First-principles data

Within GGA-PBEsol, hexagonal BiCsSn (space group P63mc) is found to have a VRH shear modulus G of 11.87 GPa, a polycrystalline Young's modulus (Hill) of 30.02 GPa, an elastic modulus C11 of 37.02 GPa, an elastic modulus C12 of 16.55 GPa, an elastic modulus C13 of 13.00 GPa and an elastic modulus C33 of 32.99 GPa.
Within HSE06+D3(BJ), Zr2Pt2S6TeSe (space group Cm) is found to have a calculated bandgap of 0.73 eV.
Sr substituting for Ba in BaRhCu2 (space group R3m) (1 in 8) was studied in vdW-DF3-opt2 (remark: doubtful: it includes the strain energy of another functional's geometry), where its substitution energy equals -0.05 eV.
orthorhombic La2O5Pb (space group Pbam) was studied in HISS, where its calculated bandgap equals 3.24 eV.
Within GGA-PBEsol, tetragonal H4PdRb2 (space group I4/mmm) is found to have an elastic modulus C33 of 29.42 GPa, an elastic modulus C44 of 6.47 GPa, a ν (Hill average) of 0.297, a longitudinal sound speed in the polycrystalline material of 2.674 km s⁻¹, a shear sound speed (polycrystalline) of 1.436 km s⁻¹ and a θD from elastic constants of 173.9 K.
hexagonal CdCu3MgSi (space group P63mc) was studied in TM (remark: doubtful: it includes the strain energy of another functional's geometry), where its formation energy equals -0.17 eV/atom.
Within r²SCAN, cubic Pd3S2Sn2 (space group I213) is found to have a unit-cell parameter a of 8.224 Å.
Within GGA-PBEsol, a (010) slab of CdHgMgS3 (~8 Å slab cut parallel to the {100} planes of the tetragonal parent structure) is found to have a VBM depth below vacuum of 5.91 eV.
A Cd_Ga center in tetragonal AgGaSe2 (space group P-4m2) (site fraction 1/8) was studied in LDA, where its calculated energy of the lowest unoccupied state relative to the highest occupied state equals 0.000 eV.
Within HSE, Ti3AlN (space group Cmcm) is found to have a V/N of 13.6 Å³ per atom.
Within GGA-PBEsol, a (10-10)-oriented trigonal CoRh surface (space group P-3m1) (d_slab = 9.0 Å) is found to have a DOS within ~0.2 eV of EF of 1.441 states/eV per atom, a spin polarization around the Fermi energy of -24.50 % and a largest atomic spin magnetic moment of 1.880 μ_B.
A 2D form of monoclinic NbS10W4 (space group Cm) (2 layers thick) was studied in HSE12s, where its calculated bandgap equals 0.00 eV.
Bi substituting for V in MgVO3 (space group Cmcm) (1 in 8) was studied in HSE (remark: doubtful: it includes the strain energy of another functional's geometry), where its substitution energy equals 6.43 eV.
An Al_i (q = 0) center in monoclinic AlAs4In5P2 (space group Cm) (36-atom supercell) was studied in r²SCAN, where its maximum change in position of a host atom equals 0.171 Å.
Within r2SCAN+rVV10, a (110)-oriented tetragonal CoNi4 surface (space group I4/m) (d_slab = 11.6 Å) is found to have a calculated bandgap of 0.00 eV.
Within GGA-PBEsol, tetragonal CaCl4Zn (space group I41/a) is found to have a formation energy of -1.79 eV/atom.